{"compound": "A15 Nb3Ge", "system": "Ni on the Ge site, 1 in 8", "method": "GGA-PBEsol", "N(E) within ~0.4 eV of E_F [states/eV per atom]": 1.086}
{"compound": "HfZr5In6", "space_group": "Immm, #71", "system": "Nb on the Zr site (site 3 of 3), 1 in 15", "method": "r²SCAN", "N(E) within ~0.4 eV of E_F [states/eV per atom]": 0.580}
{"compound": "Ag3Cu4", "space_group": "R3", "method": "LDA+SOC", "N(E) within ~0.4 eV of E_F [states/eV per atom]": 0.288}
{"compound": "VNiGe", "space_group": "Pnma, #62", "method": "r²SCAN", "N(E) within ~0.4 eV of E_F [states/eV per atom]": 0.744}
{"compound": "InAl2C", "space_group": "C2/m, #12", "method": "r²SCAN", "N(E) within ~0.4 eV of E_F [states/eV per atom]": 0.121, "isotropic shear modulus μ (Hill approximation) [GPa]": 58.59, "modulus of elasticity (Hill average) [GPa]": 148.1, "ν (Hill average)": 0.264, "longitudinal wave velocity of the polycrystalline aggregate [km s⁻¹]": 6.237, "transverse sound velocity v_t of the polycrystalline aggregate [km s⁻¹]": 3.534}
{"compound": "W2FeB2", "space_group": "P4/mbm, #127", "method": "GGA-PBEsol", "N(E) within ~0.4 eV of E_F [states/eV per atom]": 0.519, "spin polarization near E_F [%]": -35.47, "highest spin magnetic moment among all atomic sites [μB]": 1.530}
{"compound": "HfTiV2O8", "space_group": "Cmmm, #65", "method": "r²SCAN", "N(E) within ~0.4 eV of E_F [states/eV per atom]": 0.195, "spin polarization near E_F [%]": 98.33, "highest spin magnetic moment among all atomic sites [μB]": 0.885}
{"compound": "Co3Ni5", "space_group": "Cmmm, #65", "system": "Al on the Ni site (site 3 of 3), 1 in 20", "method": "SOGGA", "N(E) within ~0.4 eV of E_F [states/eV per atom]": 1.249, "spin polarization near E_F [%]": -67.79, "total spin magnetic moment of the cell [μB]": 30.87, "highest spin magnetic moment among all atomic sites [μB]": 1.676}
{"compound": "BaAu2GaAl", "space_group": "Cmme, #67", "method": "r²SCAN", "N(E) within ~0.4 eV of E_F [states/eV per atom]": 0.521}
{"compound": "Ag2CuTiS4", "space_group": "I-42m, #121", "system": "vanadium on the Ti site, 1 in 4", "method": "HSE", "N(E) within ~0.4 eV of E_F [states/eV per atom]": 0.386}
{"compound": "SrCuGa6", "space_group": "P4/mmm, #123", "system": "neutral Ga interstitial, 32-atom cell", "method": "r²SCAN", "N(E) within ~0.4 eV of E_F [states/eV per atom]": 0.251}
{"compound": "CaMgNiGe2", "space_group": "I-4m2, #119", "system": "Sc on the Ca site, 1 in 5", "method": "r2SCAN+SOC", "N(E) within ~0.4 eV of E_F [states/eV per atom]": 0.374}
{"compound": "Hf4GeC2S", "space_group": "P-6m2, #187", "system": "neutral Hf vacancy (site 2 of 2), 32-atom cell", "method": "HSEsol", "N(E) within ~0.4 eV of E_F [states/eV per atom]": 0.227}
{"compound": "Pd6InSb", "space_group": "P4/mmm, #123", "system": "neutral Pd vacancy (site 2 of 2), 32-atom cell", "method": "GGA-PBEsol", "N(E) within ~0.4 eV of E_F [states/eV per atom]": 0.436}
{"compound": "Co4NiCu", "space_group": "R3, #146", "system": "Rh on the Co site (next to 6 Co, 3 Cu and 3 Ni), 1 in 16", "method": "BLYP", "N(E) within ~0.4 eV of E_F [states/eV per atom]": 1.109, "spin polarization near E_F [%]": -64.88, "total spin magnetic moment of the cell [μB]": 27.57, "highest spin magnetic moment among all atomic sites [μB]": 1.639}
{"compound": "MgPd7As2Te2", "space_group": "I4/mmm, #139", "method": "HSE", "N(E) within ~0.4 eV of E_F [states/eV per atom]": 0.324}
{"compound": "Y6PAs5", "space_group": "C2/m, #12", "system": "neutral As vacancy (site 3 of 3), 36-atom cell", "method": "TM", "N(E) within ~0.4 eV of E_F [states/eV per atom]": 0.205}
{"compound": "Cd4PdPtCu6", "space_group": "R-3m, #166", "method": "vdW-DF2", "N(E) within ~0.4 eV of E_F [states/eV per atom]": 0.282}
{"compound": "Ti2CSb", "space_group": "R-3m, #166", "system": "neutral O interstitial, 28-atom cell", "method": "GGA-PBEsol", "N(E) within ~0.4 eV of E_F [states/eV per atom]": 0.691}
{"compound": "Nb2Ni2GeSi", "space_group": "P4mm, #99", "method": "vdW-DF-cx", "N(E) within ~0.4 eV of E_F [states/eV per atom]": 0.708}
{"compound": "V2MoCr", "space_group": "Fm-3m, #225", "system": "neutral vanadium vacancy, 32-atom cell", "method": "HSE", "N(E) within ~0.4 eV of E_F [states/eV per atom]": 0.685}
{"compound": "beta-Ti3Au", "space_group": "Pm-3n", "system": "Ni substituting for Au, 25% Ni", "method": "GGA-PBEsol", "N(E) within ~0.4 eV of E_F [states/eV per atom]": 1.139}
{"compound": "FeAl5", "space_group": "I4/mcm, #140", "system": "neutral Al-on-Fe antisite, 24-atom cell", "method": "TM", "N(E) within ~0.4 eV of E_F [states/eV per atom]": 0.417}
{"compound": "BaRh2P2", "space_group": "I4/mmm, #139", "system": "Ni on the Rh site, 1 in 10", "method": "r²SCAN", "N(E) within ~0.4 eV of E_F [states/eV per atom]": 0.642}
{"compound": "Mo5B2P", "space_group": "Fmmm, #69", "system": "Ga on the B site, 1 in 8", "method": "r2SCAN-L", "N(E) within ~0.4 eV of E_F [states/eV per atom]": 0.673}
{"compound": "Ba3Zn4Si4", "space_group": "Immm, #71", "system": "neutral Zn interstitial, 33-atom cell", "method": "HSE", "N(E) within ~0.4 eV of E_F [states/eV per atom]": 0.211}
{"compound": "Pt2Cu2Al", "space_group": "R-3m, #166", "method": "r2SCAN+rVV10+SOC", "N(E) within ~0.4 eV of E_F [states/eV per atom]": 0.545}
{"compound": "Mg3Ag2Al7", "space_group": "R-3m, #166", "method": "optB88-vdW", "N(E) within ~0.4 eV of E_F [states/eV per atom]": 0.341}
{"compound": "ZnNbF6", "space_group": "R-3, #148", "system": "neutral Nb vacancy, 32-atom cell", "method": "GGA-PBEsol", "N(E) within ~0.4 eV of E_F [states/eV per atom]": 0.758}
{"compound": "NiCuIn3", "space_group": "P3m1, #156", "system": "neutral Cu-on-Ni antisite, 30-atom cell", "method": "r²SCAN", "N(E) within ~0.4 eV of E_F [states/eV per atom]": 0.260}
{"compound": "LaCo2BP", "space_group": "I4mm, #107", "system": "neutral La vacancy, 25-atom cell", "method": "HSE", "N(E) within ~0.4 eV of E_F [states/eV per atom]": 0.312}
{"compound": "MoSi7C8", "space_group": "I-4m2", "system": "Ga substituting for Si (site 2 of 2), 1 in 14", "method": "r²SCAN", "N(E) within ~0.4 eV of E_F [states/eV per atom]": 0.086, "spin polarization near E_F [%]": 96.26, "total spin magnetic moment of the cell [μB]": 3, "highest spin magnetic moment among all atomic sites [μB]": 0.891}